1. Zn₄SeTe₃ (R3m): CAM-B3LYP theoretical band-gap energy 4.14 eV
2. AgAuAl₂S₄ (silver gold aluminum sulfide) (P3m1), 1/1 superlattice: HSE06 theoretical band-gap energy 2.39 eV
3. CeSnO4 (P4/mmm), 1 + 1 superlattice: PBEsol volume 12.2 Å^3/atom
4. Mo₂SiGe₃ (Amm2): LDA (remark: doubtful: it includes the strain energy of another functional's geometry) heat of formation -0.30 eV per atom
5. WC-type molybdenum monocarbide: r2SCAN volume 10.4 Å^3/atom
6. intermetallic MgCoPtIn (P4/mmm), 2/2 superlattice: WC density of states N(E) averaged over approximately EF ± 0.4 eV 0.732 states/eV per atom
7. intermetallic TaAgCu₂ (I4/mmm): EAM (force field) ΘD (elastic) 226.6 K
8. intermetallic ScPtPdCd (I4̄m2): MACE-MPA-0 (machine-learned potential) elastic stiffness c44 81.17 GPa, highest phonon frequency at q = 0 for the cell used in the calculation 205.9 cm⁻¹, Hill-averaged Poisson ratio 0.336, longitudinal acoustic velocity (polycrystalline average) 4.160 km/s, polycrystalline shear wave velocity 2.069 km/s, ΘD (elastic) 266.1 K
9. Mg₂HgAs₂ (magnesium mercury arsenide) (P3m1): LDA theoretical band-gap energy 0.00 eV
10. TaCoNiSi3 (R3m): SevenNet-l3i5 (machine-learned potential) (remark: doubtful: it relaxed to a cell whose proportions differ from the given one's by over 8%) volume 14.1 Å^3/atom
11. Pt2Mo-type MoNi₂ (Immm): mBEEF volume 11.9 Å^3/atom
12. CaGeN (P4/nmm): r2SCAN volume 15.9 Å^3/atom